Task: estimate the PBEsol on r2SCAN+rVV10 geometries result for rutile-type TiO2 with 1 Ge substituted for Ti per 8 formula units (fully strained epitaxial (110) film on RuO2, monoclinic Cm phase, ideal rutile axes, a ≤ b) (remark: not checked against measurements; for one orientation of the dopants).
Answer: site-averaged aa component of the O Born effective charge tensor -3.01 e, average O Born charge Z* parallel to b -3.01 e and mean cc component of the Born effective charge tensor of O -3.43 e